compound & space group & theory & result \\
\hline
La3Cu4Si4 & Immm & r2SCAN meta-GGA & states at the Fermi level per eV per atom of its element (La 5d) 0.67; states at the Fermi level per eV per atom of its element (La 4f) 0.063; states at the Fermi level per eV per atom of its element (Cu 3d) 0.10; states at the Fermi level per eV per atom of its element (Si 3p) 0.29 \\
monoclinic C$_{7}$H$_{5}$IO & No. 14 & r2SCAN+rVV10 & formation energy -0.06 eV/atom \\